1. Cu6AuSi (space group Amm2): r2SCAN stiffness matrix element C11 193 GPa, stiffness matrix element C12 143 GPa, stiffness matrix element C13 143 GPa, stiffness matrix element C22 193 GPa, stiffness matrix element C23 152 GPa, stiffness matrix element C33 192 GPa
2. Ca2P2Se6 (space group R-3): r2SCAN+rVV10 shifted to the HSE06 gap ordinary-ray index of refraction at a wavelength of 589 nm 2.66, c-axis refractive index at 589 nm 2.37
3. Ba2MnHfO6 (space group Fm-3m): r2SCAN+U Ba 5p PDOS per atom integrated over occupied states 5.9, normalized first moment of the occupied Ba 5p projected density of states about the VBM -10.06 eV, Mn 3d PDOS per atom integrated over occupied states 4.8, normalized first moment of the occupied Mn 3d projected density of states about the VBM -3.86 eV, Hf 5d PDOS per atom integrated over occupied states 1.9, normalized first moment of the occupied Hf 5d projected density of states about the VBM -2.93 eV
4. HfZr2C3 (space group C2/m): r2SCAN ratio of absorption cross-section to particle volume for a small sphere suspended in water at wavelengths of 400 to 700 nm 16 μm²/μm³, ratio of absorption cross-section to particle volume for a small sphere suspended in water at wavelengths of 700 to 1350 nm 6.6 μm²/μm³
5. CaCoTeO6 (space group C2): r2SCAN+U enthalpy of formation -1.7 eV atom⁻¹
6. Mg4FeO5 (space group P-1): r2SCAN+U Fe–O nearest-neighbor distance 2.06 Å, Mg–O nearest-neighbor distance 2.09 Å
7. C6H7BrO3 (space group P2_12_12_1): r2SCAN+rVV10 energy separation between the two highest valence bands 0.00 eV
8. GaNb4Te4Se4 (space group F-43m): r2SCAN+rVV10 ∂E_g/∂p -16.5 meV/GPa, calculated hydrostatic deformation potential of the gap (dE_g/dlnV) 1.01 eV, calculated slope of the minimum direct gap vs. ln(V/V_0) 0.70 eV, slope of ln(magnetic moment) vs. ln(volume) 1.31, B 60.9 GPa